First-principles data

We ran r2SCAN+rVV10 on orthorhombic YF$_3$(101)/fluorite-type NiSi$_2$(111) (remark: an idealized interface; this method failed its lab check) and found that its inverse interface capacitance 1/C$_i$ (ions frozen) is 5.3 m²/F and its ΔEOT in the optical (ion-clamped) limit is 1.8 Å.
We ran r2SCAN+rVV10 on cubic BaF$_2$(111)/graphene (remark: an idealized interface; this method failed its lab check) and found that its inverse interface capacitance 1/C$_i$ (ions frozen) is 7.8 m²/F and its ΔEOT in the optical (ion-clamped) limit is 2.7 Å.
We ran r2SCAN+rVV10 on rhombohedral AlF$_3$(01$\bar{1}$2)/bcc Ta(110) (remark: an idealized interface; this method failed its lab check) and found that its inverse interface capacitance 1/C$_i$ (ions frozen) is -2.0 m²/F and its ΔEOT in the optical (ion-clamped) limit is -0.7 Å.
When perovskite LaLuO$_3$(111)/β-Mo$_2$N(101), which rearranged is calculated with r2SCAN+rVV10 (remark: an idealized interface; this method failed its lab check), the inverse interface capacitance 1/C$_i$ (ions frozen) is 1.0 m²/F and the ΔEOT in the optical (ion-clamped) limit is 0.3 Å.
We ran r2SCAN+rVV10 on Pbam PbZrO3(001), distorted by relaxation, on Fm-3m TiN(100) (remark: carriers leaked into the film; an idealized interface; this method failed its lab check) and found that its inverse interface capacitance 1/C$_i$ (ions frozen) is -0.1 m²/F and its ΔEOT in the optical (ion-clamped) limit is 0.0 Å.
We ran r2SCAN+rVV10 on tetragonal LaOF(001)/hexagonal WC(10$\bar{1}$0) (remark: an idealized interface; this method failed its lab check) and found that its inverse interface capacitance 1/C$_i$ (ions frozen) is 0.3 m²/F and its ΔEOT in the optical (ion-clamped) limit is 0.1 Å.
When hexagonal BeO(10$\bar{1}$0)/tetragonal TiAl(001) is calculated with r2SCAN+rVV10 (remark: an idealized interface; this method failed its lab check), the inverse interface capacitance 1/C$_i$ (ions frozen) is -0.6 m²/F and the ΔEOT in the optical (ion-clamped) limit is -0.2 Å.
We ran r2SCAN+rVV10 on hexagonal BN(0001)/fcc Ag(111) (remark: an idealized interface; this method failed its lab check) and found that its inverse interface capacitance 1/C$_i$ (ions frozen) is 2.3 m²/F and its ΔEOT in the optical (ion-clamped) limit is 0.8 Å.
When epitaxial BaTiO$_3$/Ge(001), with 6 added O atoms is calculated with r2SCAN+rVV10 (remark: an idealized interface; not checked against measurements), the inverse interface capacitance 1/C$_i$ (ions frozen) is 8.1 m²/F and the ΔEOT in the optical (ion-clamped) limit is 2.8 Å.
When rock-salt MgO(100)/fcc Au(100) is calculated with r2SCAN+rVV10 (remark: an idealized interface; this method failed its lab check), the inverse interface capacitance 1/C$_i$ (ions frozen) is -0.9 m²/F and the ΔEOT in the optical (ion-clamped) limit is -0.3 Å.
When orthorhombic YF$_3$(010)/cubic TaN(100) is calculated with r2SCAN+rVV10 (remark: an idealized interface; this method failed its lab check), the inverse interface capacitance 1/C$_i$ (ions frozen) is 0.3 m²/F and the ΔEOT in the optical (ion-clamped) limit is 0.1 Å.
We ran r2SCAN+rVV10 on perovskite YScO$_3$(100)/bcc Mo(110) (remark: an idealized interface; this method failed its lab check) and found that its inverse interface capacitance 1/C$_i$ (ions frozen) is -1.6 m²/F and its ΔEOT in the optical (ion-clamped) limit is -0.6 Å.
When ferroelectric orthorhombic ZrO$_2$(100)/fcc Cu(100) is calculated with r2SCAN+rVV10 (remark: an idealized interface; this method failed its lab check), the inverse interface capacitance 1/C$_i$ (ions frozen) is -0.2 m²/F and the ΔEOT in the optical (ion-clamped) limit is -0.1 Å.
We ran r2SCAN+rVV10 on R-3c Ga2O3(0001) on Fm-3m Pd(111) (remark: an idealized interface; this method failed its lab check) and found that its inverse interface capacitance 1/C$_i$ (ions frozen) is -1.5 m²/F and its ΔEOT in the optical (ion-clamped) limit is -0.5 Å.
When tetragonal ZrO$_2$(100) (distorted by relaxation)/cubic RuAl(110) is calculated with r2SCAN+rVV10 (remark: an idealized interface; this method failed its lab check), the inverse interface capacitance 1/C$_i$ (ions frozen) is -0.3 m²/F and the ΔEOT in the optical (ion-clamped) limit is -0.1 Å.
We ran r2SCAN+rVV10 on tetragonal LaOCl(001)/fcc Au(100) (remark: an idealized interface; this method failed its lab check) and found that its inverse interface capacitance 1/C$_i$ (ions frozen) is 2.8 m²/F and its ΔEOT in the optical (ion-clamped) limit is 1.0 Å.
When trigonal La$_2$O$_3$(0001)/single-layer MoTe$_2$ is calculated with r2SCAN+rVV10 (remark: an idealized interface; this method failed its lab check), the inverse interface capacitance 1/C$_i$ (ions frozen) is 7.3 m²/F and the ΔEOT in the optical (ion-clamped) limit is 2.5 Å.
We ran r2SCAN+rVV10 on orthorhombic SrZrO$_3$(001) (distorted by relaxation)/bcc Nb(110) (remark: carriers leaked into the film; an idealized interface; this method failed its lab check) and found that its inverse interface capacitance 1/C$_i$ (ions frozen) is -4.4 m²/F and its ΔEOT in the optical (ion-clamped) limit is -1.5 Å.
We ran r2SCAN+rVV10 on cubic ZrO$_2$(111) (distorted by relaxation)/graphene (remark: an idealized interface; this method failed its lab check) and found that its inverse interface capacitance 1/C$_i$ (ions frozen) is 12.1 m²/F and its ΔEOT in the optical (ion-clamped) limit is 4.2 Å.
When orthorhombic YF$_3$(101)/cubic NiAl(111) is calculated with r2SCAN+rVV10 (remark: an idealized interface; this method failed its lab check), the inverse interface capacitance 1/C$_i$ (ions frozen) is 0.7 m²/F and the ΔEOT in the optical (ion-clamped) limit is 0.2 Å.
When cubic ZrO$_2$(111)/single-layer SnS$_2$ is calculated with r2SCAN+rVV10 (remark: an idealized interface; this method failed its lab check), the inverse interface capacitance 1/C$_i$ (ions frozen) is 5.4 m²/F and the ΔEOT in the optical (ion-clamped) limit is 1.9 Å.
We ran r2SCAN+rVV10 on SiO$_2$(101) (P4$_1$2$_1$2)/hexagonal Co(0001) (remark: an idealized interface; this method failed its lab check) and found that its inverse interface capacitance 1/C$_i$ (ions frozen) is -2.0 m²/F and its ΔEOT in the optical (ion-clamped) limit is -0.7 Å.
We ran r2SCAN+rVV10 on orthorhombic AlGaN$_2$(010)/cubic TaN(100) (remark: an idealized interface; this method failed its lab check) and found that its inverse interface capacitance 1/C$_i$ (ions frozen) is -0.3 m²/F and its ΔEOT in the optical (ion-clamped) limit is -0.1 Å.
We ran r2SCAN+rVV10 on trigonal GeO$_2$(10$\bar{1}$0)/fcc Ag(111) (remark: an idealized interface; this method failed its lab check) and found that its inverse interface capacitance 1/C$_i$ (ions frozen) is -2.5 m²/F and its ΔEOT in the optical (ion-clamped) limit is -0.9 Å.